Calculated properties

Compound	Space group	Method	Plasma energy [eV]	rms band velocity at the Fermi level [×10⁵ m/s]	Bulk resistivity × electron mean free path [×10⁻¹⁶ Ω m²]	Lowest Drude plasma frequency [eV]	Largest principal plasma frequency [eV]	ρλ along the most favorable axis [×10⁻¹⁶ Ω m²]	experiment
SrNb4O6	P4/mmm	r2SCAN meta-GGA	3.34	5.15	23.4	3.08	3.46	23.0	-
monoclinic Al₈Rh₂Si	C2/m, No. 12	r2SCAN meta-GGA	4.44	7.16	19.6	4.14	4.84	16.8	-
monoclinic LaMg₃Zn₂	C2/m, No. 12	r2SCAN meta-GGA	3.92	4.68	16.1	3.09	4.45	12.0	-
monoclinic Ca₃La₂Pd₄	P2₁/c, No. 14	r2SCAN meta-GGA	2.15	3.20	36.2	1.97	2.35	31.1	-
monoclinic Al₂Ni₈Sn	C2/m, No. 12	r2SCAN meta-GGA	4.04	3.11	10.3	3.82	4.30	9.33	-
orthorhombic B₆CaMo₂	Immm, No. 71	r2SCAN meta-GGA	4.88	5.37	11.9	4.62	5.33	9.78	-
GaGeTe3	Cmc21	r2SCAN+rVV10	2.20	3.37	38.3	1.72	2.60	27.3	-
rutile CrO₂	-	r2SCAN+U	2.07	3.35	39.2	1.81	2.18	35.8	CrO2 (rutile, P42/mnm): plasma energy = 2 eV (film, approximate, decoupled (unscreened) plasma energy, optical reflectivity)